1. the gas-phase reaction WOCl → WO + Cl: ωB97M-V//PBE0-D3(BJ) in PySCF (remark: spin-orbit coupling is treated only roughly; a ground state's spin is unsure) enthalpy change for the reaction at 298 K 433.1 kJ/mol
2. gas-phase reaction Sn(iPr)(NMe2)3 → SnH(iPr)(NMe2)2 + MeN=CH2: PBE0-D3(BJ) (remark: not checked against measurements) ΔH(298 K) of reaction 108.9 kJ/mol, reaction entropy at a temperature of 298 K and a pressure of 1 bar 181 J/(mol K)
3. gas-phase reaction Sc(Me-amd)3 → Sc(Me-amd)2 + Me-amd, Me-amd: N,N'-dimethylacetamidinate: PBE0-D3(BJ) (remark: not checked against measurements) enthalpy change for the reaction at 298 K 436.9 kJ/mol, entropy change on reaction at a temperature of 298 K and a pressure of 1 bar 184 J/(mol K)
4. the gas-phase reaction TaI4 → TaI3 + I: optB88-vdW//PBE0-D3(BJ) (remark: not checked against measurements) enthalpy change for the reaction at 298 K 309.3 kJ/mol
5. gas-phase reaction Al(CH3)3 + SiCl(OSiH3)3 → Al(CH3)2Cl + Si(CH3)(OSiH3)3, second reactant: a molecular model of a chloride; surface modeled: silica: CCSD(T)//ωB97X-D3(BJ) (remark: not checked against measurements) molar reaction enthalpy Δ_rH at T = 298 K -81.4 kJ/mol
6. gas-phase reaction BHBr2 → BBr2 + H: PBE0-D3(BJ) (remark: not checked against measurements) enthalpy change for the reaction at 298 K 415.0 kJ/mol, entropy change on reaction at a temperature of 298 K and a pressure of 1 bar 117 J/(mol K)
7. gas-phase ligand-exchange reaction Al(CH3)2Cl + Al(C2H5)3 → Al(C2H5)(CH3)2 + Al(C2H5)2Cl: ωB97M-V//ωB97X-D3(BJ) (remark: not checked against measurements) molar reaction enthalpy Δ_rH at T = 298 K -1.3 kJ/mol, Gibbs free energy of the products relative to the reactants at 100 °C and 1 bar -3.9 kJ/mol, Gibbs free energy of the products relative to the reactants at 200 °C and 1 bar -4.7 kJ/mol, Gibbs free energy of the products relative to the reactants at 300 °C and 1 bar -5.5 kJ/mol, Gibbs free energy of the products relative to the reactants at 400 °C and 1 bar -6.4 kJ/mol
8. gas-phase reaction SiI3CH2CHCH2 → CH2CHCH2 + SiI3: ωB97M-V//PBE0-D3(BJ) (remark: not checked against measurements) enthalpy change for the reaction at 298 K 292.2 kJ/mol
9. gas-phase reaction SiMe2(OMe)2 + NH3 → SiMe2(NH2)(OMe) + MeOH: PBE0-D3(BJ) (remark: not checked against measurements) ΔH(298 K) of reaction 47.0 kJ/mol, reaction entropy at a temperature of 298 K and a pressure of 1 bar 23 J/(mol K)
10. gas-phase reaction Zr(NHtBu)(OMe)3 → Zr(NH2)(OMe)3 + Me2C=CH2: CCSD(T)//PBE0-D3(BJ) (remark: not checked against measurements) ΔH(298 K) of reaction 72.9 kJ/mol
11. gas-phase reaction SnH3(vinyl) → SnH4 + C2H2: r²SCAN-D4//PBE0-D3(BJ) (remark: not checked against measurements) ΔH(298 K) of reaction 162.0 kJ/mol
12. gas-phase reaction Nb(NEt2)5 → Nb(NHEt)(NEt2)4 + C2H4: ωB97M-V//PBE0-D3(BJ) (remark: not checked against measurements) ΔH(298 K) of reaction 74.2 kJ/mol, reaction Gibbs free energy at 298 K and 1 bar 20 kJ/mol, reaction Gibbs free energy at 500 K and 1 bar -18 kJ/mol, reaction Gibbs free energy at 700 K and 1 bar -55 kJ/mol
13. gas-phase reaction Ge(OMe)4 + NH3 → Ge(NH2)(OMe)3 + MeOH: CCSD(T)//PBE0-D3(BJ) (remark: not checked against measurements) ΔH(298 K) of reaction 22.8 kJ/mol
14. the gas-phase protolysis Ru(EtCp)(dmpd) + N2H4 → Ru(NH2NH)(EtCp) + Hdmpd, Hdmpd: 2,4-dimethyl-1,3-pentadiene, dmpd: 2,4-dimethylpentadienyl: PBE0-D3(BJ)//ωB97X-D3(BJ) (remark: the same calculation in ωB97M-V missed its lab check on transition metals' reaction enthalpies) molar reaction enthalpy Δ_rH at T = 298 K 153.8 kJ/mol
15. gas-phase ligand-exchange reaction MoO2Br2 + Al(CH3)2Cl → MoO2BrCl + Al(CH3)2Br: PBE0-D3(BJ)//ωB97X-D3(BJ) (remark: not checked against measurements) molar reaction enthalpy Δ_rH at T = 298 K 5.2 kJ/mol
16. gas-phase ligand-exchange reaction TaI5 + AlCl3 → TaClI4 + AlCl2I: PBE0-D3(BJ)//ωB97X-D3(BJ) (remark: not checked against measurements) molar reaction enthalpy Δ_rH at T = 298 K -3.8 kJ/mol
17. gas-phase reaction WEt6 → WHEt5 + C2H4: ωB97M(2)//PBE0-D3(BJ) (remark: not checked against measurements) ΔH(298 K) of reaction 70.9 kJ/mol
18. the gas-phase reaction SiHF3 → SiF3 + H: ωB97M-V//PBE0-D3(BJ) (remark: not checked against measurements) enthalpy change for the reaction at 298 K 422.1 kJ/mol
19. gas-phase reaction Al(C2H5)2(CH3) → AlH(C2H5)(CH3) + C2H4: r²SCAN-D4//PBE0-D3(BJ) (remark: the same calculation in ωB97M-V missed its lab check) enthalpy change for the reaction at 298 K 126.6 kJ/mol
20. gas-phase ligand-exchange reaction NbF5 + AlCl3 → NbClF4 + AlCl2F: PBE0-D3(BJ)//ωB97X-D3(BJ) (remark: not checked against measurements) molar reaction enthalpy Δ_rH at T = 298 K 5.6 kJ/mol
21. gas-phase reaction Te(NMe2)2 + NH3 → Te(NH2)(NMe2) + HNMe2: ωB97M-V//PBE0-D3(BJ) (remark: not checked against measurements) ΔH(298 K) of reaction 9.5 kJ/mol, reaction Gibbs free energy at 298 K and 1 bar 1 kJ/mol, reaction Gibbs free energy at 500 K and 1 bar -5 kJ/mol, reaction Gibbs free energy at 700 K and 1 bar -12 kJ/mol
22. gas-phase reaction WCl5 → WCl4 + Cl: ωB97M-V//PBE0-D3(BJ) (remark: spin-orbit coupling is treated only roughly) enthalpy change for the reaction at 298 K 255.7 kJ/mol
23. the gas-phase reaction NH3 + cyclo[OSiH2OSiH2] → NH2SiH2OSiH2OH, second reactant: a molecular model of a siloxane ring of two Si; surface modeled: silica: CCSD(T)//ωB97X-D3(BJ) (remark: not checked against measurements) molar reaction enthalpy Δ_rH at T = 298 K -83.2 kJ/mol
24. gas-phase reaction Co(acac)2 → Co(acac) + acac, acac: acetylacetonate: ωB97M(2)//PBE0-D3(BJ) (remark: not checked against measurements) enthalpy change for the reaction at 298 K 424.7 kJ/mol